DFT results

RPBE gives Fe2CuNi5 (Pmmm) (biaxially strained by +1% in the (001) plane) a density of states within about 0.2 eV of the Fermi level of 0.735 states/eV per atom, a spin polarisation near the Fermi level of -52.75 % and a largest spin moment on one atom of 2.956 μB.

PBE+D3+SOC predicts that InGaAs2 (R-3m) has a density of states within about 0.2 eV of the Fermi level of 0.558 states/eV per atom and a mean Fermi velocity of 7.391 10⁵ m/s.

DFT-PBE predicts that NiAl (R-3m) (+1.6% uniaxial strain along [1-100]) has a density of states within about 0.2 eV of the Fermi level of 0.391 states/eV per atom and a mean Fermi velocity of 6.441 10⁵ m/s.

DFT-r2SCAN predicts that LiPtGa2 (Fm-3m) has a density of states within about 0.2 eV of the Fermi level of 0.220 states/eV per atom, a mean Fermi velocity of 11.20 10⁵ m/s, a shear modulus (Hill average) of 36.49 GPa, a Young's modulus (Hill average) of 99.15 GPa, an elastic constant C11 of 133.8 GPa and an elastic constant C12 of 108.5 GPa.

DFT-PBEsol gives La2RuAlO6 (P4/mmm) (at 3 gigapascals) a density of states within about 0.2 eV of the Fermi level of 0.341 states/eV per atom, a spin polarisation near the Fermi level of -7.55 % and a largest spin moment on one atom of 0.161 μB.

DFT-PBEsol predicts that C49 TiSi2 (+1.5% equibiaxial strain in (001), other strain components zero) (remark: doubtful: the average over energy may be far from the value at the Fermi level itself, and can even change the other way) has a density of states within about 0.2 eV of the Fermi level of 0.274 states/eV per atom.

DFT-r2SCAN gives SiGe (P63/mmc) a density of states within about 0.2 eV of the Fermi level of 0.337 states/eV per atom, a mean Fermi velocity of 11.83 10⁵ m/s, a shear modulus (Hill average) of 32.62 GPa, a Young's modulus (Hill average) of 86.27 GPa, an energy relative to the Pm structure of 444.3 meV/atom and a Poisson's ratio (Hill average) of 0.322.

DFT-r2SCAN gives PbSb (P6/mmm) (constrained to the SnSb lattice) a density of states within about 0.2 eV of the Fermi level of 0.497 states/eV per atom and a mean Fermi velocity of 14.17 10⁵ m/s.

DFT-PBE predicts that AuCu3Sn4 (C2/m) has a density of states within about 0.2 eV of the Fermi level of 0.342 states/eV per atom.

DFT (LDA) predicts that NiFe (Pm-3m) has a density of states within about 0.2 eV of the Fermi level of 1.585 states/eV per atom, a mean Fermi velocity of 2.477 10⁵ m/s, a spin polarisation near the Fermi level of -80.41 % and a largest spin moment on one atom of 2.526 μB. Experiment gives Fe0.5Ni0.5 (alloy, Fm-3m) an ordered moment of 2.54 μB (single crystal, for Fe, 300 K, disordered, neutron scattering).

r²SCAN+rVV10 gives Mo4FeCoB4 (P4/m) (+2% equibiaxial strain in (110), other strain components zero) a density of states within about 0.2 eV of the Fermi level of 0.527 states/eV per atom, a spin polarisation near the Fermi level of -3.14 % and a largest spin moment on one atom of 2.425 μB.

WC gives Ba2GeVS6 (P-3m1) a density of states within about 0.2 eV of the Fermi level of 0.354 states/eV per atom, a spin polarisation near the Fermi level of 97.00 % and a largest spin moment on one atom of 1.139 μB.

DFT-PBEsol gives NiSe (Fm-3m) (biaxially strained by +1.5% in the (001) plane) a density of states within about 0.2 eV of the Fermi level of 0.747 states/eV per atom, a mean Fermi velocity of 6.894 10⁵ m/s, an energy relative to the unstrained cell of 5.478 meV/atom and a mean in-plane stress, positive in tension of 3.968 GPa.

DFT-r2SCAN gives RuH3 (R-3c) a density of states within about 0.2 eV of the Fermi level of 0.253 states/eV per atom, a spin polarisation near the Fermi level of -68.99 % and a largest spin moment on one atom of 0.495 μB.

r²SCAN+D3(BJ) gives YBr (P-3m1) a density of states within about 0.2 eV of the Fermi level of 1.379 states/eV per atom and a mean Fermi velocity of 2.018 10⁵ m/s.

DFT-PBEsol gives AlPNAs (P-6m2) (constrained to the AlBNAs lattice) a density of states within about 0.2 eV of the Fermi level of 0.211 states/eV per atom and a mean Fermi velocity of 12.24 10⁵ m/s.

AM05 gives HfZrVN3 (P3m1) (remark: doubtful) a density of states within about 0.2 eV of the Fermi level of 0.489 states/eV per atom.

rSCAN gives CrMoN2 (P-3m1) (-3% biaxial strain in the (10-10) plane) (remark: doubtful) a density of states within about 0.2 eV of the Fermi level of 0.644 states/eV per atom and a mean Fermi velocity of 4.388 10⁵ m/s.

rVV10 gives PbGe (P63mc) (biaxially strained by +0.75% in the (11-20) plane) a density of states within about 0.2 eV of the Fermi level of 0.247 states/eV per atom, a mean Fermi velocity of 4.887 10⁵ m/s, an energy relative to the unstrained cell of 0.790 meV/atom and a mean in-plane stress, positive in tension of 0.497 GPa.

DFT-PBEsol predicts that GaAlBi2 (P3m1) has a density of states within about 0.2 eV of the Fermi level of 0.045 states/eV per atom, a shear modulus (Hill average) of 21.47 GPa, a Young's modulus (Hill average) of 55.14 GPa, an elastic constant C11 of 73.87 GPa, an elastic constant C12 of 31.27 GPa and an elastic constant C13 of 21.27 GPa.

DFT-r2SCAN gives Ti3NiSi4 (Pm) (biaxially strained by +1.5% in the (001) plane) a density of states within about 0.2 eV of the Fermi level of 0.443 states/eV per atom.

DFT-PBE gives hexagonal YPdAl (biaxially strained by -1% in the (11-20) plane) a density of states within about 0.2 eV of the Fermi level of 0.721 states/eV per atom, an energy relative to the unstrained cell of 1.672 meV/atom and a mean in-plane stress, positive in tension of -1.297 GPa.

DFT-PBEsol gives B2 MgAg a density of states within about 0.2 eV of the Fermi level of 0.280 states/eV per atom and a mean Fermi velocity of 12.71 10⁵ m/s.

TPSS gives CaOsS3 (I4/mcm) a density of states within about 0.2 eV of the Fermi level of 0.446 states/eV per atom.